[scalar-relativistic MP2] an isolated pair of neutral Nb and Au atoms, lowest electronic state found, classical scattering by the repulsive part of the potential, by centre-of-mass energy (remark: not checked against measurements): momentum-transfer cross section (at 100 eV) = 5.13 Å², momentum-transfer cross section (at 300 eV) = 3.41 Å²
[binary-encounter-Bethe (BEB) theory on Hartree-Fock orbitals with an ωB97M-V threshold] gaseous SnH3(NHMe), name: trihydrido(methylamido)tin (remark: not checked against measurements): peak total electron-impact ionization cross section = 10.4 Å², electron energy at the peak of the ionization cross section = 67 eV
[LAK] interstitially incorporated oxygen in a W(001)/Hf0.5Zr0.5O2 (orthorhombic)/W(001) trilayer, 1.6 Å from the electrode's outer plane at interface 2, 7.5×10¹³ per cm² (remark: one site in one model; not checked against measurements): formation energy at the electrode's Fermi level (against O2 molecules) = -4.91 eV
[PBE0-D3(BJ) on r2SCAN+rVV10 geometries] H-free amorphous silicon oxycarbide with 9 at.% C (Si42C10O64 model), one HCl molecule (remark: not checked against measurements; the glass is a bond-switching model; for the intact gas, which may also react with the glass; in some cells the top is approximate, as no saddle converged): barrier to permeation (highest point of the easiest path through the glass, relative to the free gas, median over 5 cells) = 0.63 eV, barrier to diffusion (highest point of the easiest path through the glass, relative to the lowest site, median over 5 cells) = 1.12 eV
[harmonic transition-state theory on rev-vdW-DF2] the reaction CH2CHCCH2* → CH2CHCCH* + H* on Rh(211) (remark: this method missed its lab check on barriers): log10 of the forward rate constant in s⁻¹ (200 °C) = 10.6, log10 of the forward rate constant in s⁻¹ (300 °C) = 11.1, log10 of the forward rate constant in s⁻¹ (400 °C) = 11.4, log10 of the backward rate constant in s⁻¹ (300 °C, per site at unit coverages) = 5.7
[PBE0-D3(BJ)//ωB97X-D3(BJ)] the gas-phase dissociation Bi(SiH3)2 → Bi(SiH3) + SiH3 (remark: not checked against measurements): bond dissociation energy at 0 K = 2.00 eV
[r2SCAN] alpha-Al2O3 [R-3c], vacancy of O next to interstitial H, charge -3, atom: Al with 1 H at 1.66 Å, 3 O at 2.00 to 2.59 Å and 4 Al at 2.50 to 2.59 Å, 1.1 Å from the defect (remark: leaves out electrons in basins with no nucleus): Bader charge of Al (ground state) = 1.93 e, change in the Bader charge of Al (from the perfect crystal) = -0.58 e
[PBEsol ΔSCF on r2SCAN+rVV10 geometries] β-Si3N4(0001) (6.0 NH2/nm², 6.0 NH/nm²), C atom (in C9H17N2Zr; bonded to 3 H and N; one of 4 alike) of the adsorbed product of the step N-H* + ZrCp(NMe2)3 → N-Zr(C5H5)(NMe2)2* + HNMe2, coverage 0.67 per nm² (remark: not checked against measurements; the product may have lower forms): core-level C 1s binding-energy shift (relative to C bonded to 3 H and N in gaseous ZrCp(NMe2)3) = -1.15 eV
[transition-state theory on optB88-vdW//r2SCAN+rVV10] Ru(0001) (clean surface), reaction Ru(EtCp)2 → C14H17Ru* + H* (by C-H scission; Ru(EtCp)2 = bis(ethylcyclopentadienyl)ruthenium) at a full inhibitor layer of ethanethiol (bound by EtSH → C2H5S* + ½ H2; 6.3 per nm²), 1.57 nm² cell, gas at 10 Pa (remark: not checked against measurements; a higher saddle may lie on the way; an unconfirmed saddle; with estimated vibrations): Arrhenius activation energy of the reaction from the adsorbed state (250 °C) = 2.64 eV, log10 of the rate constant of the reaction from the adsorbed state in s⁻¹ (250 °C) = -12.6, log10 of the reverse rate constant in s⁻¹ (250 °C) = 8.6, log10 of the reaction probability per collision (250 °C) = -23.6
[r2SCAN] Sn_In + H near the a-Al2O3/bixbyite-In2O3(001) interface, 3.7 Å into the bixbyite In2O3 from interface 1 (remark: one site in one model; shallow levels aren't counted): stable charge across the gap of bixbyite In2O3 = 2 e
[r2SCAN-D4//ωB97X-D3(BJ)] unimolecular decomposition of PBr3(g) to PBr2(g) and Br(g) (remark: not checked against measurements): bond dissociation energy at 0 K = 2.57 eV
[PBEsol on HSE06 geometries] nitrided SiO2/Si(110), mean line of the regular O atoms inside the amorphous SiO2 in a stack (remark: one small model of the interface): standard deviation over atoms of the initial-state O 1s shift = 0.14 eV
[PBEsol] t-phase HfO2 (P42/nmc) with 6.25% Ca (cation-site basis) and 3.12% compensating O vacancies (O-site basis), clamped to the polar phase's (001) plane at 0% biaxial strain, in its own lowest orientation, one quasi-random Hf30Ca2O62 cell (remark: not checked against measurements; the tetragonal cell is distorted, and is tetragonal only on average): shortest edge of the pseudocubic cell = 5.022 Å, middle edge of the pseudocubic cell = 5.076 Å, longest edge of the pseudocubic cell = 5.238 Å
[r2SCAN] α-quartz SiO2 [P3221], As on Si's site next to Ga on Si's site, charge 0 (remark: such values missed their lab check): initial-state O 1s binding-energy shift from the perfect crystal (one atom 0.8 Å from the defect's centre) = 0.92 eV, initial-state O 1s binding-energy shift from the perfect crystal (one atom 2.3 Å from the defect's centre) = -0.86 eV, initial-state O 1s binding-energy shift from the perfect crystal (one atom 2.4 Å from the defect's centre) = 1.50 eV, initial-state O 1s binding-energy shift from the perfect crystal (one atom 2.8 Å from the defect's centre, the lower in value of 2 sorts there) = -0.97 eV, initial-state O 1s binding-energy shift from the perfect crystal (one atom 2.8 Å from the defect's centre, the higher in value of 2 sorts there) = 1.50 eV, initial-state O 1s binding-energy shift from the perfect crystal (one atom 2.9 Å from the defect's centre) = -0.98 eV
[scalar-relativistic CCSD(T)] single gas-phase pair of neutral In and Ba atoms, lowest electronic state found, classical scattering by the repulsive part of the potential, by centre-of-mass energy (remark: not checked against measurements): momentum-transfer cross section (at 100 eV) = 5.97 Å², momentum-transfer cross section (at 300 eV) = 3.73 Å², momentum-transfer cross section (at 1000 eV) = 2.11 Å², momentum-transfer cross section (at 3000 eV) = 1.13 Å²
[ωB97M-V//r2SCAN+rVV10] Si(001)-2x1:Cl containing one Ge atom in the subsurface position right below the reaction site, reaction GeH4(g) + Cl* → H* + GeH3Cl(g) (exchange with a surface group; the two bonds swap partners) at a surface Si atom, 2.36 nm² cell (remark: not checked against measurements): activation barrier (from the adsorbed state) = 1.69 eV, transition-state energy (relative to the separated reactants) = 1.56 eV, reverse barrier (from the adsorbed products) = 1.47 eV, overall barrier (largest rise from any state to a later one, desorption included) = 1.69 eV